When the recoil ejection of Cl from the surface of initially bare Si(100), with buckled dimers (p(2×2)), then modified (added Cl: 13.5 per nm²) (kick along the outward normal to the Cl atom, which has 1 Cl-Si bond to the surface and is outermost, 1.18 nm² cell at 0 K) is calculated with PBEsol on r2SCAN geometries (remark: the same calculation in r2SCAN missed its lab check on differences between elements' cohesive energies), the vertical dissociation energy for removing a neutral chlorine atom at fixed geometry is 4.61 eV.